At the MACE-MPA-0 (machine-learned potential) level, W2MoO9 (P-3m1) (+1.2% (0001) biaxial strain) shows an energy relative to the unstrained cell of 3.364 meV/atom and a mean in-plane stress, positive in tension of 3.118 GPa.
At the r²SCAN level, příbramite (CuSbSe2) (Pnma) ((001) in-plane biaxial strain of +3%, no out-of-plane cell relaxation) shows an energy relative to the unstrained cell of 13.20 meV/atom and a mean in-plane stress, positive in tension of 2.826 GPa.
According to SevenNet-0 (machine-learned potential), thortveitite-type Mn2V2O7 (+1.5% strain applied along the [100] axis) has an energy relative to the unstrained cell of 0.320 meV/atom and a uniaxial stress, positive in tension of 0.526 GPa.
At the r2SCAN+D4 level, CuGaSiO4 (Cc) (-1% (001) biaxial strain) shows an energy relative to the unstrained cell of 1.365 meV/atom and a mean in-plane stress, positive in tension of -2.018 GPa.